According to DD-PBE0, the O-site N dopant in amorphous InGaZnO (In/Ga/Zn = 2/3/1) (O site, pre-defect bonds 1.87/2.04 Å to Ga and 2.26/2.41 Å to In, EF = EC, vs. ½N2 and ½O2) (remark: a learned potential made the glass; not checked against measurements, and a related check on crystals missed; a single hole may be bound too weakly; one site in one model; may include the glass's own relaxation) has a formation energy at charge 0 of 4.77 eV.
At the transition-state theory on r2SCAN-D4//PBE0-D3(BJ) level, the gas-phase reaction Al(NEtMe)3 + NH3 → Al(NH2)(NEtMe)2 + HNEtMe (remark: not checked against measurements; the saddle lies below the separated products; the reactants first form a complex; the barrier from the reactants' complex may be much higher) shows a log10(k_obs/s⁻¹) under pseudo-first-order conditions, 100 Pa co-reactant, 200 °C of 6.6, a log10(k_obs/s⁻¹) under pseudo-first-order conditions, 100 Pa co-reactant, 300 °C of 5.8 and a log10(k_obs/s⁻¹) under pseudo-first-order conditions, 100 Pa co-reactant, 400 °C of 5.2.
At the r2SCAN+rVV10 level, the reaction [C2H5O]* + Mo(cht)(CO)3 → [C2H5O]Mo(cht)(CO)2* + CO (Mo(cht)(CO)3 = tricarbonyl(cycloheptatriene)molybdenum) at a full inhibitor layer of ethanol (bound by EtOH + OH* → C2H5O* + H2O; 5.4 per nm²) on a-Al2O3 with a surface OH coverage of 7.2 per nm² (in-plane cell area 1.11 nm²) (remark: a spectator ligand has slipped on or left its metal; an unconfirmed saddle; one patch of a glass that a learned potential made; the slab has a lower form) shows a Bader partial charge on the reacting O atom in the transition-state structure of -1.31 e, a Bader partial charge on the reacting Mo atom in the transition-state structure of 1.38 e and a Bader partial charge on the reacting C atom in the transition-state structure of 1.12 e.
According to RPBE//rev-vdW-DF2, an adlayer of MoCp on Mo(111) (slab cell with a surface area of 1.55 nm²) (remark: not checked against measurements; at best metastable in rev-vdW-DF2; a forced packing, past saturation; lies above a mixture of thinner and denser layers in rev-vdW-DF2) has an integral formation energy per adsorbate at 5.2 nm⁻², Mo(s)/CH4(g)/H2(g) references of 7.30 eV.
At the r2SCAN+rVV10 level, the reaction Si-O + H2O → Si-OH + H-O of one molecule with one Si-O bond in glassy Zn2SiO4 (at one 1.62 Å bond picked as typical, with the attacked Si bonded to 4 O, and the leaving O to 1 Si and 2 Zn at angles of 120° and 141° to the bond, at the transition state) (remark: a learned potential made the glass; other bonds change too; the highest of 2 saddles; the attacked bond doesn't fully break) shows a partial charge of the attacked silicon from Bader analysis of 3.24 e, a q_Bader(leaving O) of -1.47 e, a Bader effective charge of the O atom originating from the molecule of -1.25 e and a net Bader charge on the transferring H of 0.64 e.
At the transition-state theory on optB88-vdW//r2SCAN+rVV10 level, tricarbonyl(trimethylenemethane)ruthenium adsorbed on a full inhibitor layer of acetylacetone (enol) (bound by Hacac → C5H7O2* + ½ H2; 2.7 per nm²) on W(110) (clean surface) (supercell area 1.48 nm², p_gas = 10 Pa) (remark: not checked against measurements; with estimated vibrations) shows a log₁₀ of the equilibrium fractional surface coverage of the undissociated molecule at 250 °C, reactions excluded of -8.9.
According to r2SCAN+rVV10, polar orthorhombic (Pca21) Hf0.5Zr0.5O2 with Ca on 9.38% of the cation sites and compensating vacancies on 4.69% of the O sites (stress-free, one quasi-random Zr15Hf14Ca3O61 cell, lowest unconstrained path found for polarization reversal in 32 formula units) (remark: not checked against measurements; a more distorted form of the stress-free polar phase is lower) has a polarization reversal barrier of 0.1 meV per formula unit.
At the harmonic transition-state theory on rev-vdW-DF2 level, transfer of the cyclic CH2CHCHCHCHCH ligand from adsorbed Ru(cyclo[CH2CHCHCHCHCH])(CO)3 to the Ru(10-11) surface, giving Ru(CO)3* and cyclo[CH2CHCHCHCHCH]* (remark: this method missed its lab check on barriers; a ligand is bound by another atom than usual; the barrier may be too low, as DFT didn't follow the whole path) shows a base-10 logarithm of the per-site reverse rate constant in s⁻¹ at 300 °C and unit coverages of 6.4.
At the ωB97X-D3(BJ) level, gaseous Al(MeCp)Me (name: methyl(methylcyclopentadienyl)aluminium) shows a vibrational zero-point energy of 4.015 eV.
At the r2SCAN-D4/SMD//B3LYP-D4 level, the gallium silicate model compound Si(OH)3-OGa(OH)2(H2O) undergoing Si–O cleavage by H3PO4 in aqueous medium (3 additional explicit H₂O, etchant at 1 mol L⁻¹, associative reaction path) (remark: this method missed its lab check; includes the metal's uptake of water; the metal may hold too few waters; forms with a further bridge, which can be much lower, were left out) shows a relative Gibbs energy of the pre-reactive complex (25 °C, separated reactants as zero) of -31.3 kJ mol⁻¹, a free energy of activation from the separated reactants to the first transition state at 25 °C (Si–O bond formation with 2 hydrogen transfers) of 23.6 kJ mol⁻¹, a G(adduct intermediate) − G(separated reactants) at 25 °C of 19.3 kJ mol⁻¹ and a free energy of the product complex with respect to the isolated reactants at 25 °C of -18.3 kJ mol⁻¹.
According to DFT-r2SCAN, ZrO2:Sb (Pca2₁, 6.25% cation-site substitution, 1.56% of O sites vacant for charge balance) (0 GPa, one Zr30Sb2O63 quasirandom supercell, lowest of the unconstrained ferroelectric switching paths found, 32 formula units) (remark: not checked against measurements) has a polarization reversal barrier of 34.0 meV per formula unit.
According to r2SCAN+rVV10, a full inhibitor layer of benzenethiol (bound by PhSH → C6H5S* + ½ H2) on Cu(111) (clean surface) (inhibitor coverage 5.4 nm⁻² (molecules), 1.48 nm² cell) (remark: this method missed its lab check on layers' densities and losses; the full layer is bonded otherwise than a lone molecule) has a total reaction energy of the layer divided by its number of molecules of -1.50 eV and a reaction energy for re-adsorption of the most weakly bound molecule of -1.38 eV.
According to r2SCAN + SOC + Boltzmann transport with a constant mean free path, HgCs (space group P-1) (r2SCAN-relaxed structure, a < b < c) (remark: not checked against measurements) has an orbital magnetoresistance with the field perpendicular to the current (three-axis average, field × mean free path = 100 T nm) of 1.9 %, an orbital magnetoresistance with the field perpendicular to the current (three-axis average, field × mean free path = 1000 T nm) of 58 %, a longitudinal orbital magnetoresistance Δρ/ρ at Bℓ = 100 T nm, averaged over three axes of 0.95 % and a longitudinal orbital magnetoresistance Δρ/ρ at Bℓ = 1000 T nm, averaged over three axes of 23 %.
At the DFT-r2SCAN level, an In atom (bonded to 6 O; 2.87 Å from the defect) at interstitial H (charge -1; as H on metal; nearest metals Zn at 1.7 Å, Zn at 1.7 Å, Zn at 1.8 Å, In at 2.9 Å and Zn at 3.3 Å) in amorphous oxide with a metal composition of In:Ga:Zn = 5:1:6 (remark: not checked against measurements; a learned potential made the glass; usually not the lowest form at this charge; includes a lasting rearrangement of the glass; without the cell's charged background, about 0.2 eV higher per unit of positive charge; with the core hole its sign may differ) shows a ΔEB(In 1s, initial state) with respect to the pristine-film In average of -0.18 eV and a change in the atom's initial-state In 1s binding energy on introducing the defect of 0.02 eV.
At the r2SCAN+rVV10 level, tetragonal (P42/nmc) ZrO2 co-doped with La on 6.25% and Si on 3.12% of the cation sites, with compensating vacancies on 1.56% of the O sites (no applied stress, one SQS realization with cell contents Zr29La2SiO63) shows a volume per cation of 34.04 Å^3.
At the ωB97X-D3(BJ) level, gaseous SiHMe2Cl (name: chlorodimethylsilane) shows a Si(center)–H(ligand) distance of 1.482 angstrom, a Si(center)–C(ligand) distance of 1.860 angstrom, a r(Si-Cl) of 2.069 angstrom, a C–Si–C angle of 112 °, a θ(C–Si–Cl) of 108 ° and a θ(C–Si–H) of 111 °.
According to DFT-r2SCAN, P on Ge's site next to interstitial O in zinc-blende SiGe (space group F-43m) (an ordered alloy, in its lowest form at each charge) (remark: not checked against measurements) has a minimum eigenvalue of the elastic dipole tensor P(q = +1), electron chemical potential at the VBM (positive for a defect that expands the host) of -0.4 eV, an intermediate principal double-force moment of the defect (elastic dipole, positive = expansive), charge +1, Fermi level at the top of the valence band of -0.4 eV and a highest principal component of the elastic dipole tensor, P_max (charge state +1, Fermi level at the valence band maximum, positive for expansion of the host) of 12.5 eV.
According to B2GP-PLYP-D3(BJ)//ωB97X-D3(BJ), gaseous WOI2 (name: diiodooxotungsten) (remark: the singlet is spin-contaminated, so the true gap may differ much) has an E(singlet) − E(triplet) of 0.16 eV.
At the HSE06 on r2SCAN geometries level, an O atom (bonded to 1 In, 1 Ga and 1 Zn; 3.59 Å from the defect) at interstitial H (charge +1; as a hydroxyl; nearest metals Ga at 2.3 Å, Zn at 2.5 Å, Zn at 2.7 Å, In at 2.8 Å and In at 3.5 Å) in amorphous InGaZnO4 (cooled at 270 K/ps) (remark: such values missed their lab check; a learned potential made the glass; includes a lasting rearrangement of the glass) shows a C_Q (e²qQ/h) of ¹⁷O of 4.33 MHz.
At the a collision-limit estimate on PBE0-D3(BJ) level, the gas-phase reaction TeH(NHtBu) → TeH + NHtBu (remark: not checked against measurements; spin-orbit coupling is treated only roughly) shows a log₁₀ of the upper-bound high-pressure-limit rate coefficient in s⁻¹ at 200 °C of -2.7, a log₁₀ of the upper-bound high-pressure-limit rate coefficient in s⁻¹ at 300 °C of 0.9 and a log₁₀ of the upper-bound high-pressure-limit rate coefficient in s⁻¹ at 400 °C of 3.4.
At the r2SCAN-D4/SMD//B3LYP-D4 level, H2PO4⁻-mediated hydrolysis of the Si–O linkage in the SiO2 model compound SiF3-OSi(OH)3 under aqueous conditions (3 additional explicit H₂O, etchant at 1 mol L⁻¹, associative reaction path) (remark: this method missed its lab check) shows a relative Gibbs energy of the pre-reactive complex (25 °C, separated reactants as zero) of -8.1 kJ mol⁻¹, a free energy of intermediate 1 (adduct) at 25 °C with respect to the separated reactants of -16.1 kJ mol⁻¹, a Gibbs free energy change from the separated reactants to the second intermediate, an adduct, at 25 °C of -33.7 kJ mol⁻¹, a relative free energy ΔG of the adduct INT3 at 25 °C with the separated reactants as reference of 12.5 kJ mol⁻¹, a G_rel of the 4th TS (Si–O bond-breaking step, 25 °C, separated reactants as reference) of 16.0 kJ mol⁻¹ and a free energy of the product complex with respect to the isolated reactants at 25 °C of -3.4 kJ mol⁻¹.
At the DFT (LDA) level, perovskite-structured KNbO3 (coherently strained (001) film, biaxial ε∥ = 0%, R3m symmetry, referred to pseudocubic axes with b ≥ a) (remark: not checked against measurements) shows an a-axis lattice constant of 3.964 angstrom, a lattice parameter b of 3.964 angstrom, a cell length c of 3.964 angstrom, a cell volume divided by the number of formula units of 62.29 Å^3, an average M–X–M angle between connected octahedra of 173.4 ° and a maximum absolute deviation of the lattice angles α, β, γ from 90° of 0.1 °.
According to PBE0-D3(BJ)/SMD//B3LYP-D4, aqueous-phase H3PO4 attack cleaving the Ge–N linkage of the Ge(OH)3-NH2 cluster representing an oxidized germanium nitride surface (3 additional explicit H₂O, etchant at 1 mol L⁻¹, associative reaction path) (remark: this method missed its lab check) has a maximum Gibbs energy rise from the reactants or any minimum to a later transition state at 25 °C of 41.8 kJ mol⁻¹ and a log10 of the Eyring rate constant per bond (s⁻¹) at 25 °C and 1 M etchant of 5.5.
According to DD-r2SCAN, substitutional Ni (NiSi) in Si (net magnetization 0 μB (q = 0), 1 μB (q = -1)) (remark: the spin is unsure; such values missed their lab check) has a structural relaxation energy of the q = 0 state from the atomic positions of the q = -1 state of 0.12 eV, a Huang–Rhys factor for lattice relaxation after the charge-state change -1 → 0, evaluated in charge state 0 of 6.9, an effective vibrational energy ħΩ of the charge 0 state along the 0/-1 configuration coordinate of 18 meV, a structural relaxation energy of the q = -1 state from the atomic positions of the q = 0 state of 0.16 eV, a Huang–Rhys factor for lattice relaxation after the charge-state change 0 → -1, evaluated in charge state -1 of 10 and an effective vibrational energy ħΩ of the charge -1 state along the 0/-1 configuration coordinate of 15 meV.
At the ωB97M(2)//PBE0-D3(BJ) level, the gas-phase reaction AlMe2(iPr) → AlHMe2 + propene (remark: not checked against measurements) shows a ΔH(298 K) of reaction of 99.3 kJ mol⁻¹.
According to RPBE//rev-vdW-DF2, CO2* → CO* + O* on Ni/Si-terminated NiSi(111) (remark: not checked against measurements) has a reaction energy at infinite separation of the adsorbed species of -0.59 eV.
At the CCSD(T)//ωB97X-D3(BJ) level, Cl⁻ production by DEA to gas-phase GaCl3(PH3) with GaCl2(PH3) as the neutral fragment (remark: not checked against measurements) shows an Eth (thermochemical, 0 K) of 0.87 eV.
According to DFT-r2SCAN, the F-Ga pair (FO–GaIn) in bixbyite In2O3 (space group Ia-3) (charge +1, on the In site with 6 O at 2.13 to 2.23 Å, atom: Ga with 5 O at 1.90 to 2.09 Å, part of the defect) has a QTAIM atomic charge of Ga in the ground state of 1.93 e.
According to rev-vdW-DF2 with spin-orbit coupling, a 4-layer stack of BN in Ab Ca Ab Bc stacking (site order: bottom to top, uppercase = anion) (remark: not checked against measurements) has a layer 1 character of the conduction-band minimum (bottom layer = 1) of 5 %, a layer 2 character of the conduction-band minimum (bottom layer = 1) of 19 %, a layer 3 character of the conduction-band minimum (bottom layer = 1) of 39 % and a layer 4 character of the conduction-band minimum (bottom layer = 1) of 38 %.
At the LAK on r2SCAN geometries level, heavily In-doped Si3Ge (P-4m2) with 1.56% substitution on the Ge sublattice (1.9×10²⁰ cm⁻³) (non-SOC calculation, ordered alloy host at its undoped r2SCAN lattice constants, periodic neutral impurity array) (remark: not checked against measurements) shows a Fermi energy measured down from the top of the valence band in the dopant-free host with as many holes and a uniform neutralizing background of 0.120 eV.
According to r2SCAN+rVV10 on r2SCAN geometries, a single interstitial Ge atom in a-Si3N4 (in the 0 charge state, mean over the most stable site of each cell) (remark: not checked against measurements; a learned potential made the glass; the guest binds to a flaw of the glass in some cells) has an E_sol vs. bulk Ge of 1.86 eV and an E_sol (ref. free Ge atom) of -2.20 eV.
According to HSE06//r2SCAN+rVV10, the (0001) surface of GaN, three quarters of its topmost gallium atoms capped by OH and the remainder by H2O, after exchanging 1.0 OH per square nanometer for chlorine (1.05 nm² slab cell) (remark: the polar slab has an unscreened field; the starting surface has a lower form) has a change in vacuum level on surface modification, aligned to the potential in the slab interior of 0.12 eV.